Formula	Case	Theory	Remark	Result
Si(111) with each topmost Si atom capped by a single OH group	band of the O-H stretch of hydrogen-bonded OH bonded to Si (2 modes per cell) at the reacting site after the step O-H* + MoO2Cl2 → O-MoO2Cl* + HCl, 1.2 nm² cell	DFT (PBEsol)	not checked against measurements; an idealized termination; the product may have lower forms; rough, from few k-points	infrared intensity (per cell, summed over both in-plane directions) 1600 km/mol
α-cristobalite SiO2(101) surface with 4.9 single silanol groups per nm²	band of the Hf-N stretch of N bonded to two C and Hf (mixed with the rock of CH3 bonded to N; symmetric N-C stretch of CH3 bonded to N; one mode per cell) at the reacting site after the step O-Hf(C5H5)(NMe2)2* → O-HfH(C5H5)(NMe2)* + MeN=CH2 (earlier: HfCp(NMe2)3 binds at O-H and loses NMe2 as HNMe2), 1.6 nm² cell	DFT (PBEsol)	not checked against measurements; the product may have lower forms	infrared intensity (per cell, field normal to the surface) 3.3 km/mol
amorphous InGaZnO4 with 6.9 OH per nm²	band of the bend of OH bonded to Ga and In (the highest in wavenumber of 3 such; 2 modes per cell) at the reacting site after the step O-H* + MoO2Cl2 → O-MoO2Cl* + HCl, 1.2 nm² cell	DFT (PBEsol)	not checked against measurements; one small patch, and a learned potential made the glass; the product may have lower forms; rough, from few k-points	infrared intensity (per cell, summed over both in-plane directions) 220 km/mol
(-111) facet of monoclinic HfO2 hydroxylated to 2.3 terminal and 2.3 bridging OH sites per nm²	band of the Hf-O stretch of O bonded to Hf and Mo (mixed with the antisymmetric Hf-O stretch of O bonded to three Hf and Mo; the higher in wavenumber of 2 such; 2 modes per cell) at the reacting site after the step O-H* + O-MoO2Cl* → (O)2MoO2* + HCl (earlier: MoO2Cl2 binds at O-H and loses Cl as HCl), 1.3 nm² cell	DFT (PBEsol)	not checked against measurements; other bonds also changed, which the equation doesn't show; the product may have lower forms; less sure, as it couples to atoms that were held	infrared intensity (per cell, field normal to the surface) 17 km/mol
(0001)-oriented β-Si3N4 with 6.0 NH2 and 6.0 NH surface species per nm²	band of the wag of NH2 bonded to Hf and Si (the highest in wavenumber of 3 such; one mode per cell) at the reacting site after the step N-HfCl3* + N2H4 → N-HfCl2(NHNH2)* + HCl (earlier: HfCl4 binds at N-H and loses Cl as HCl), 1.5 nm² cell	DFT (PBEsol)	not checked against measurements; the product may have lower forms; rough, from few k-points	infrared intensity (per cell, summed over both in-plane directions) 210 km/mol